Task: estimate the LAK ΔSCF on r2SCAN geometries result for a Zn atom (with a share of the trapped electrons; neighbours O at 1.97 and 2.07 Å; H at 1.93 Å; nearest metal In at 2.64 Å; 1.93 Å from the defect) at an O vacancy holding one H (charge -1; as H on metal; the missing O was bonded to 1 Ga and 2 Zn; nearest metals Ga at 1.8 Å, Zn at 2.1 Å, Zn at 2.6 Å, In at 2.9 Å and Ga at 3.1 Å) in low-density a-InGaZnO4 model with ρ = 5.53 g·cm⁻³ (remark: not checked against measurements; a learned potential made the glass; the structure isn't a minimum in HSE06; it may ionize in a larger cell; metals trap two of the electrons, and in HSE06 such forms are almost never as stable as charge +1; includes a lasting rearrangement of the glass; without the cell's charged background, about 0.2 eV higher per unit of positive charge).
Answer: E_B(Zn 2p) − ⟨E_B(Zn 2p, defect-free film)⟩ 0.11 eV